DFT results

We ran HSE06 on Y2O2(SO4) (yttrium oxysulfate) [C2/c, no. 15] and found that its theoretical least direct gap is 7.05 eV and its theoretical band gap with spin-orbit coupling is 6.97 eV.
When Mn3Ta2O8 [I41/a, no. 88] is calculated with HSE06, the theoretical least direct gap is 3.88 eV and the theoretical band gap with spin-orbit coupling is 3.82 eV.
When CaEu(CN2)Cl2 [Cm, no. 8] is calculated with HSE06, the theoretical least direct gap is 3.41 eV.
As measured, Al0.5In0.5N (alloy, wurtzite, P63mc) has an optical gap of 2.56 eV (film, sputtered on sapphire, degenerate n-type 10^20-10^21 cm-3, Burstein-Moss shifted). When InAlN2 [Pmc21, no. 26] is calculated with HSE06, the theoretical least direct gap is 2.51 eV and the theoretical band gap with spin-orbit coupling is 2.51 eV.
When Gd7Ti8O26 [P1, no. 1] is calculated with HSE06, the theoretical least direct gap is 2.09 eV.
We ran HSE06 on C10H12O3N2 [P1, no. 1] and found that its theoretical least direct gap is 6.17 eV and its theoretical band gap with spin-orbit coupling is 6.13 eV.
We ran HSE06 on Fr2PtPo2 [Immm, no. 71] and found that its theoretical least direct gap is 1.70 eV, its theoretical band gap with spin-orbit coupling is 0.65 eV and its theoretical least direct gap with spin-orbit coupling is 1.08 eV.
We ran HSE06 on Tl3Y2PuS6 [C2/m, no. 12] and found that its theoretical least direct gap is 2.31 eV.